According to r2SCAN+rVV10, C9H10Br3NO (P-1) has a number of electrons in occupied 2p states per N atom of 3.5, an occupied N 2p band centre relative to the VBM of -3.75 eV, a number of electrons in occupied 4p states per Br atom of 5.0 and an occupied Br 4p band centre relative to the VBM of -2.24 eV.

According to r2SCAN+rVV10, Fr5BrF4 (C2/m) has a number of electrons in occupied 4p states per Br atom of 5.8, an occupied Br 4p band centre relative to the VBM of -0.36 eV, a number of electrons in occupied 2p states per F atom of 5.8 and an occupied F 2p band centre relative to the VBM of -1.21 eV.

At the r²SCAN level, Al2Ga8Mg (P-1) shows a number of electrons in occupied 4s states per Ga atom of 1.2, an occupied Ga 4s band centre relative to E_F of -5.44 eV, a number of electrons in occupied 4p states per Ga atom of 2.0, an occupied Ga 4p band centre relative to E_F of -4.18 eV, a number of electrons in occupied 3p states per Al atom of 1.9 and an occupied Al 3p band centre relative to E_F of -4.90 eV.

At the r2SCAN+rVV10 level, Fr2LaInCl6 (Fm-3m) shows a number of electrons in occupied 5d states per La atom of 1.6, a number of electrons in occupied 4f states per La atom of 0.2, an occupied La 4f band centre relative to the VBM of -2.80 eV, a number of electrons in occupied 5s states per In atom of 1.9, an occupied In 5s band centre relative to the VBM of -2.10 eV and a number of electrons in occupied 5p states per In atom of 0.8.

At the r²SCAN level, MgPt2Zn (Cmmm) shows a number of electrons in occupied 5d states per Pt atom of 9.4, an occupied Pt 5d band centre relative to E_F of -3.35 eV, a number of electrons in occupied 3d states per Zn atom of 10 and an occupied Zn 3d band centre relative to E_F of -7.30 eV.

According to r²SCAN, V4O13As2 (P1) has a number of electrons in occupied 3d states per V atom of 3.0, an occupied V 3d band centre relative to the VBM of -3.70 eV, a number of electrons in occupied 4s states per As atom of 0.5, an occupied As 4s band centre relative to the VBM of -10.59 eV, a number of electrons in occupied 4p states per As atom of 1.1 and an occupied As 4p band centre relative to the VBM of -6.87 eV.

According to r2SCAN+rVV10, C7H8Br3N (P2_1/c) has a number of electrons in occupied 2p states per C atom of 2.7, an occupied C 2p band centre relative to the VBM of -5.28 eV, a number of electrons in occupied 1s states per H atom of 0.6, an occupied H 1s band centre relative to the VBM of -6.01 eV, a number of electrons in occupied 2p states per N atom of 3.4 and an occupied N 2p band centre relative to the VBM of -7.02 eV.

At the r2SCAN+rVV10 level, C5H7BClNO2 (Pc) shows a number of electrons in occupied 2p states per C atom of 2.8, an occupied C 2p band centre relative to the VBM of -4.36 eV, a number of electrons in occupied 1s states per H atom of 0.6, an occupied H 1s band centre relative to the VBM of -5.78 eV, a number of electrons in occupied 2p states per B atom of 1.3 and an occupied B 2p band centre relative to the VBM of -4.36 eV.

At the r2SCAN+rVV10 level, SnMgF4 (C2) shows a number of electrons in occupied 5s states per Sn atom of 1.7, an occupied Sn 5s band centre relative to the VBM of -3.47 eV, a number of electrons in occupied 5p states per Sn atom of 0.9, an occupied Sn 5p band centre relative to the VBM of -3.78 eV, a number of electrons in occupied 2p states per F atom of 5.7 and an occupied F 2p band centre relative to the VBM of -4.02 eV.

According to r²SCAN, laurionite-type PbOHBr has a number of electrons in occupied 1s states per H atom of 0.3, an occupied H 1s band centre relative to the VBM of -5.72 eV, a number of electrons in occupied 4p states per Br atom of 5.5 and an occupied Br 4p band centre relative to the VBM of -1.19 eV.

At the r2SCAN+U level, CrRb2CsO4 (I-42m) shows a number of electrons in occupied 2p states per O atom of 5.0 and an occupied O 2p band centre relative to the VBM of -3.76 eV.

According to r2SCAN+rVV10, C6H2KN3O7 (P2_1/m) has a number of electrons in occupied 3p states per K atom of 6.0, an occupied K 3p band centre relative to the VBM of -11.42 eV, a number of electrons in occupied 2p states per C atom of 2.4, an occupied C 2p band centre relative to the VBM of -5.20 eV, a number of electrons in occupied 2p states per O atom of 4.4 and an occupied O 2p band centre relative to the VBM of -3.55 eV.

According to r2SCAN+rVV10, HfTe4Br6 (P-1) has a number of electrons in occupied 5d states per Hf atom of 2.5, a number of electrons in occupied 5s states per Te atom of 1.9, an occupied Te 5s band centre relative to the VBM of -10.71 eV, a number of electrons in occupied 5p states per Te atom of 3.7, an occupied Te 5p band centre relative to the VBM of -2.48 eV and a number of electrons in occupied 4p states per Br atom of 5.4.

At the r²SCAN level, Co3Fe2Ge (P-3m1) shows a number of electrons in occupied 3d states per Fe atom of 6.6, an occupied Fe 3d band centre relative to E_F of -3.76 eV, a number of electrons in occupied 3d states per Co atom of 7.9, an occupied Co 3d band centre relative to E_F of -2.86 eV, a number of electrons in occupied 4s states per Ge atom of 1.5 and an occupied Ge 4s band centre relative to E_F of -10.32 eV.

At the r2SCAN+U level, ordered Na1.5Li1.5VF6 (R-3c) shows a number of electrons in occupied 3d states per V atom of 2.9, an occupied V 3d band centre relative to the VBM of -2.41 eV, a number of electrons in occupied 2p states per F atom of 5.7 and an occupied F 2p band centre relative to the VBM of -4.71 eV.

At the r²SCAN level, NbRu3Al2 (P4/mmm) shows a number of electrons in occupied 4d states per Nb atom of 3.9, an occupied Nb 4d band centre relative to E_F of -3.41 eV, a number of electrons in occupied 4d states per Ru atom of 7.5, an occupied Ru 4d band centre relative to E_F of -2.50 eV, a number of electrons in occupied 3p states per Al atom of 2.0 and an occupied Al 3p band centre relative to E_F of -3.66 eV.

At the r²SCAN level, ThCe2Sr3N6 (C2/m) shows a number of electrons in occupied 5d states per Ce atom of 1.8, an occupied Ce 5d band centre relative to the VBM of -1.77 eV, a number of electrons in occupied 4f states per Ce atom of 0.9, an occupied Ce 4f band centre relative to the VBM of -0.75 eV, a number of electrons in occupied 6d states per Th atom of 1.9 and an occupied Th 6d band centre relative to the VBM of -1.84 eV.

According to r2SCAN+rVV10, Ta2CSeS (P3m1) has a number of electrons in occupied 5d states per Ta atom of 3.8, a number of electrons in occupied 2p states per C atom of 3.4, an occupied C 2p band centre relative to E_F of -5.11 eV, a number of electrons in occupied 4p states per Se atom of 4.3, an occupied Se 4p band centre relative to E_F of -3.51 eV and a number of electrons in occupied 3p states per S atom of 4.4.

At the r2SCAN+rVV10 level, KCsSiTe2Se (C2/m) shows a number of electrons in occupied 5p states per Cs atom of 6.0, an occupied Cs 5p band centre relative to the VBM of -8.20 eV, a number of electrons in occupied 3p states per K atom of 6.0, an occupied K 3p band centre relative to the VBM of -13.81 eV, a number of electrons in occupied 3p states per Si atom of 2.4 and a number of electrons in occupied 5s states per Te atom of 1.8.

According to r2SCAN+U, Mn(CO3)2 (P21/c) has a number of electrons in occupied 3d states per Mn atom of 4.8, an occupied Mn 3d band centre relative to the VBM of -4.11 eV, a number of electrons in occupied 2p states per C atom of 1.4, an occupied C 2p band centre relative to the VBM of -6.11 eV, a number of electrons in occupied 2p states per O atom of 4.7 and an occupied O 2p band centre relative to the VBM of -3.40 eV.

According to r²SCAN, SrCa4Ir (Immm) has a number of electrons in occupied 5d states per Ir atom of 8.7 and an occupied Ir 5d band centre relative to E_F of -2.18 eV.

According to r²SCAN, CoGe (P6_3/mmc) has a number of electrons in occupied 3d states per Co atom of 8.0, an occupied Co 3d band centre relative to E_F of -1.68 eV, a number of electrons in occupied 4s states per Ge atom of 1.5, an occupied Ge 4s band centre relative to E_F of -8.84 eV, a number of electrons in occupied 4p states per Ge atom of 2.8 and an occupied Ge 4p band centre relative to E_F of -3.54 eV.

According to r²SCAN, In7Co2La3 (Cmmm) has a number of electrons in occupied 5s states per In atom of 1.1, an occupied In 5s band centre relative to E_F of -5.40 eV, a number of electrons in occupied 5p states per In atom of 2.1 and an occupied In 5p band centre relative to E_F of -2.24 eV.

At the r²SCAN level, Ga3ZnBa4 (Pmm2) shows a number of electrons in occupied 5p states per Ba atom of 6.0, an occupied Ba 5p band centre relative to E_F of -14.25 eV, a number of electrons in occupied 3d states per Zn atom of 10, an occupied Zn 3d band centre relative to E_F of -7.38 eV, a number of electrons in occupied 4s states per Ga atom of 1.4 and an occupied Ga 4s band centre relative to E_F of -6.01 eV.

According to r²SCAN, AlLa4 (I4/m) has a number of electrons in occupied 5d states per La atom of 2.3, an occupied La 5d band centre relative to E_F of -1.09 eV, a number of electrons in occupied 4f states per La atom of 0.1, an occupied La 4f band centre relative to E_F of -0.73 eV, a number of electrons in occupied 3p states per Al atom of 2.0 and an occupied Al 3p band centre relative to E_F of -1.38 eV.

At the r2SCAN+U level, CdFe3C4O12 (P1) shows a number of electrons in occupied 4d states per Cd atom of 10, an occupied Cd 4d band centre relative to the VBM of -8.10 eV, a number of electrons in occupied 3d states per Fe atom of 6.2, an occupied Fe 3d band centre relative to the VBM of -3.26 eV, a number of electrons in occupied 2p states per C atom of 1.4 and an occupied C 2p band centre relative to the VBM of -7.82 eV.

According to r²SCAN, Ga2Au4La3 (C2/m) has a number of electrons in occupied 4s states per Ga atom of 1.3, an occupied Ga 4s band centre relative to E_F of -6.37 eV, a number of electrons in occupied 4p states per Ga atom of 2.3 and an occupied Ga 4p band centre relative to E_F of -2.33 eV.

At the r²SCAN level, ordered PdIn0.75Al0.25 (P4/mmm) shows a number of electrons in occupied 4d states per Pd atom of 9.4, an occupied Pd 4d band centre relative to E_F of -3.50 eV, a number of electrons in occupied 5s states per In atom of 1.0, an occupied In 5s band centre relative to E_F of -6.83 eV, a number of electrons in occupied 5p states per In atom of 2.1 and an occupied In 5p band centre relative to E_F of -3.96 eV.

At the r²SCAN level, RhTi2Ge2 (P4/mbm) shows a number of electrons in occupied 3d states per Ti atom of 2.9, an occupied Ti 3d band centre relative to E_F of -1.96 eV, a number of electrons in occupied 4d states per Rh atom of 8.3, an occupied Rh 4d band centre relative to E_F of -3.09 eV, a number of electrons in occupied 4s states per Ge atom of 1.3 and an occupied Ge 4s band centre relative to E_F of -9.77 eV.

According to r2SCAN+rVV10, Bi6AgIr (C2/m) has a number of electrons in occupied 6p states per Bi atom of 3.2 and an occupied Bi 6p band centre relative to E_F of -2.87 eV.

According to r2SCAN+rVV10, C10H12N2O3S (P-1) has a number of electrons in occupied 2p states per C atom of 2.8, an occupied C 2p band centre relative to the VBM of -5.16 eV, a number of electrons in occupied 1s states per H atom of 0.6, an occupied H 1s band centre relative to the VBM of -5.87 eV, a number of electrons in occupied 2p states per O atom of 4.4 and an occupied O 2p band centre relative to the VBM of -3.79 eV.

According to r2SCAN+U, CrKF4 (Cmcm) has a number of electrons in occupied 3p states per K atom of 6.0, an occupied K 3p band centre relative to the VBM of -10.74 eV, a number of electrons in occupied 3d states per Cr atom of 3.8, an occupied Cr 3d band centre relative to the VBM of -2.06 eV, a number of electrons in occupied 2p states per F atom of 5.7 and an occupied F 2p band centre relative to the VBM of -3.40 eV.